Simulation summary

compound  space group  system  method  remark  result  lab value
Sr2TiO(PO4)2  Cc  N on O's site, site 4a at 0.38 0.13 0.29  r²SCAN with HSE06 band edges  -  zero-phonon line for electron capture in charge state 0 2.66 eV; Franck–Condon relaxation energy on electron trapping by the 0 charge state 1.44 eV; ⟨ħω⟩ (e⁻ capture, initial q = 0) 71 meV; lower limit on the Huang–Rhys factor for electron capture by a center of charge 0 20.2; classical nonradiative multiphonon (NMP) barrier for electron capture in charge state 0 0.25 eV; E_em (radiative e⁻ capture, initial charge 0) 1.21 eV  -
double perovskite Ba2YSbO6  Fm-3m  F on O's site, in the growth that favours it most  r²SCAN with HSE06 band edges  -  defect formation energy at the valence band maximum (q = +1) -2.00 eV; defect formation energy at the valence band maximum (q = 0) 2.52 eV; defect formation energy at the valence band maximum (q = -1) 6.33 eV  -
CeAgAu  P-6m2  -  DFT (r2SCAN)  -  volume 24 Å^3/atom  -
C40 CrSi2  P6222  (10-11) surface, ending in 2 Si over Si and, on the other side, ending in Si over CrSi  DFT (r2SCAN)  -  mean surface excess energy per unit area 2.36 J m-2; mean tensile surface stress τ (in-plane average) 2.8 N/m  -
ordered ZnTe0.25Se0.75  R3m  (11-20) slab, top layer Zn4TeSe3, then Zn4TeSe3, from the bulk band edges  hybrid DFT (HSE06)  -  valence band maximum below the vacuum level 5.5 eV  -
Si  -  Zr migration by the interstitial mechanism, diamond-cubic, charge +1, unpaired electrons: 3  DFT (r2SCAN)  If the spin changes on the way, to 1 unpaired electrons, the barrier in r2SCAN could be as low as 2.15 eV; If the spin changes on the way, to 1 unpaired electrons, the barrier in HSE06 could be as low as 2.20 eV  three-dimensional diffusion barrier 2.52 eV  -
Co23B6  Fm-3m  dilute P solute  DFT (r2SCAN)  it replaces Co; with a chemical potential of 0.0 eV for the replaced atom  solution energy relative to the elemental solute -0.80 eV  -
monoclinic zirconium(IV) oxide  -  Mg dopant on a Zr site next to an Al dopant on a Zr site  hybrid DFT (HSE06)  the host may rearrange around Al_Zr–Mg_Zr(0)  binding energy E_b for neutral defects (> 0 is attractive) 1.18 eV  -
ordered Mg0.5Cd0.5Te  P3m1  missing Te atom, Wyckoff site 1a, (x, y, z) = (0, 0, 0.63), atomic chemical potentials minimizing the defect formation energy  r²SCAN+rVV10 with HSE06 band edges  further charges may be stable  defect formation energy at the valence band maximum (q = +2) -0.15 eV; defect formation energy at the valence band maximum (q = 0) 1.79 eV; defect formation energy at the valence band maximum (q = -1) 3.84 eV; defect formation energy at the valence band maximum (q = -2) 5.80 eV; defect formation energy at the valence band maximum (q = -3) 8.96 eV  -
Lu2Si2O7 (lutetium disilicate)  P21/c  (011) slab, top layer O, then Lu, O and O  DFT (r2SCAN)  -  occupied surface-state level above the bulk VBM 0.56 eV; energy separation of unfilled surface states below the conduction-band bottom 0.32 eV; directionally averaged tensile surface stress 1.1 N/m  -
Pt7Cu  Fm-3m  dilute Al solute  DFT (r2SCAN)  it replaces Cu; with a chemical potential of -0.66 eV for the replaced atom  solution energy relative to the elemental solute -2.96 eV  -
RhSbS3  Pnma  Te dopant on a Sb site, at the defect's most favorable μ limit  r²SCAN with HSE06 band edges  further charges may be stable  formation energy with the Fermi level at midgap 0.86 eV  -
Ge0.881Sn0.119O2  P42/mnm  random alloy  DFT (r2SCAN)  -  mixing energy 20.6 meV per atom; ΔH_mix/[x(1 − x)] 0.588 eV per shared site; calculated density 6.33 g/cc; excess volume over the linear Vegard interpolation between end members 0.2 %  -
Y3Rh3Ga8  Immm  (100) slab, top layer Y3Rh3Ga8, then Y3Rh3Ga8  DFT (r2SCAN)  -  E_vac − E_F 4.2 eV  -
AuNb2S6  C2/m  -  r²SCAN+rVV10  -  computed band gap including spin-orbit coupling 0.00 eV  -
Na2Mg2NiH6  Pnma  (101) slab, top layer Na, then NaH2  DFT (r2SCAN)  -  surface energy γ 0.5 J m-2  -
Zn2Mo3O8  P63mc  (10-10) slab, top layer 2 O, then Zn2O2, from the bulk band edges  hybrid DFT (HSE06)  -  valence band maximum below the vacuum level 7.0 eV  Zn2Mo3O8 (P63mc): ionisation energy 6.3 eV (polycrystalline film, UPS)
C6H8Ag2N4O6S  P-1  (100) slab, top layer H, then O (out of HO), H (out of HO) and O, from the bulk band edges  r²SCAN+rVV10  -  valence band maximum below the vacuum level 5.6 eV  -
dolomite-type MgSn(BO3)2  -  Al dopant on a Mg site, at the defect's most favorable μ limit  r²SCAN with HSE06 band edges  -  defect formation energy at the valence band maximum (q = +1) -2.95 eV; defect formation energy at the valence band maximum (q = -1) 7.13 eV  -
hexagonal WSi2  P6222  (10-11) surface, ending in half a plane of Si over Si  DFT (r2SCAN)  -  mean surface excess energy per unit area 1.98 J m-2; mean tensile surface stress τ (in-plane average) 2.8 N/m  -
Ruddlesden-Popper SrLa2Al2O7  I4/mmm  N dopant on an O site, Wyckoff position 4e (0, 0, 0.3), at the chemical potential limit most favorable to the defect  r²SCAN with HSE06 band edges  further charges may be stable  formation energy with the Fermi level at midgap 1.51 eV  -
BaAgSeF  P4/nmm  missing Ba atom, at the defect's most favorable μ limit  r²SCAN with HSE06 band edges  further charges may be stable  defect formation energy at the valence band maximum (q = -2) 2.66 eV  -
Al17O21N3  P1  (101) slab, top layer Al, then AlO4, Al, Al2O3 and N and, on the other side, top layer Al2O3, then O  DFT (r2SCAN)  -  mean surface excess energy per unit area 2.03 J m-2; mean tensile surface stress τ (in-plane average) -0.3 N/m  -
FeAs4  C2221  H interstitial defect  r²SCAN with HSE06 band edges  -  charge-state transition level (+/-) referenced to the VBM 1.38 eV; charge-state transition level (+/-) under the CBM 0.12 eV  -
Pb2ZrTiO6  I4mm  Ti vacancy  hybrid DFT (HSE06)  further charges may be stable  charge-state transition level (4+/0) referenced to the VBM 0.56 eV; charge-state transition level (4+/0) under the CBM 2.88 eV; charge-state transition level (0/4-) referenced to the VBM 0.67 eV; charge-state transition level (0/4-) under the CBM 2.77 eV  -
Ru0.767Ni0.233Al  Pm-3m  random alloy  DFT (r2SCAN)  -  mean nearest-neighbour Ni–Al distance 2.57 Å; mean nearest-neighbour Ru–Al distance 2.56 Å  -
BiTa7O19  P-6c2  interstitial H, in the growth that favours it most  r²SCAN with HSE06 band edges  -  defect formation energy at the valence band maximum (q = +1) -2.11 eV; defect formation energy at the valence band maximum (q = -1) 5.17 eV  -
ordered Hg0.8Zn0.2Te  R3m  (10-11) slab, top layer Hg, then Te, Hg, Te and Zn and, on the other side, top layer Te, then Hg, Te, Hg, Te and Zn  r²SCAN+rVV10  -  mean surface excess energy per unit area 0.42 J m-2; mean tensile surface stress τ (in-plane average) 0.1 N/m  -
beta-Y2Si2O7  C2/m  P on Si's site  r²SCAN with HSE06 band edges  -  charge-state transition level (+/-) referenced to the VBM 5.25 eV; charge-state transition level (+/-) under the CBM 1.34 eV  -
Ba2In2O5  Ima2  K on Ba's site  hybrid DFT (HSE06)  further charges may be stable  charge-state transition level (0/-) referenced to the VBM 0.05 eV; charge-state transition level (0/-) under the CBM 2.14 eV  -
3C-carborundum  -  O dopant on a C site next to an Al dopant on a Si site  hybrid DFT (HSE06)  -  binding energy E_b for E_F = E_v + E_g/2 (> 0 is attractive) 1.81 eV; binding energy E_b for n-type limit, E_F = E_c (> 0 is attractive) 1.45 eV  -
Mo2FeB2 (molybdenum iron boride)  P4/mbm  (100) slab, top layer Fe, then B  DFT (r2SCAN)  -  E_vac − E_F 4.2 eV  -